DFT results

Task: estimate the r²SCAN+rVV10//rev-vdW-DF2 result for CH3C(CH)NC(CH3)(O)NC(CH2)CH2 on Cu(111) (remark: the same calculation in rev-vdW-DF2 missed its lab check).
Answer: formation energy (against CH4(g), NH3(g), H2O(g) and H2(g)) 11.00 eV

Task: estimate the DD-PBE0 result for interstitial fluorine in amorphous indium gallium zinc oxide (In:Ga:Zn = 3:2:1) (at a site where it rests at charge -1 as a fluoride ion, with F bonded to Ga at 1.93 Å, In at 2.29 Å, In at 2.58 Å, Fermi level at the conduction band minimum, against ½F2) (remark: a learned potential made the glass; not checked against measurements; one site in one model).
Answer: formation energy (charge -1) -3.37 eV

Q: What does RPBE//rev-vdW-DF2 give for atomic H adsorbed on N-terminated ε-TaN(10-11) (remark: the same calculation in rev-vdW-DF2 missed its lab check)?
A: The formation energy (against H2(g)) is -0.80 eV.

Task: estimate the HISS result for interstitial F in amorphous In-Ga-Zn oxide (In:Ga:Zn = 2:1:3) (mean over sites, Fermi level at the conduction band minimum, against ½F2) (remark: a learned potential made the glass; not checked against measurements).
Answer: formation energy (charge -1) -3.59 eV

Q: What does optB88-vdW//rev-vdW-DF2 give for CH3CHCHC on Mo(110) (remark: the same calculation in rev-vdW-DF2 missed its lab check)?
A: The formation energy (against CH4(g) and H2(g)) is 2.50 eV.

Q: What does rev-vdW-DF2 give for CH2N adspecies on the Al termination of Al3Ti(110) (remark: this method missed its lab check)?
A: The formation energy (against CH4(g), NH3(g) and H2(g)) is 0.54 eV.

Q: What does RPBE//rev-vdW-DF2 give for Mo(CH3C(CH2)(CH3)N) adsorbed on Mo/Si-terminated tetragonal MoSi2(110) (remark: the same calculation in rev-vdW-DF2 missed its lab check)?
A: The formation energy (against Mo(s), CH4(g), NH3(g) and H2(g)) is 5.67 eV.

Task: estimate the DD-PBE0 result for F on O's site in amorphous InGaZnO4 (cooled at 270 K/ps) (at an O site originally bonded to Ga at 1.82 Å, In at 2.13 Å, In at 2.18 Å, Fermi level at the conduction band minimum, against ½F2 and ½O2) (remark: a learned potential made the glass; not checked against measurements; one site in one model).
Answer: formation energy (charge +1) -0.81 eV and formation energy (charge -1) -0.54 eV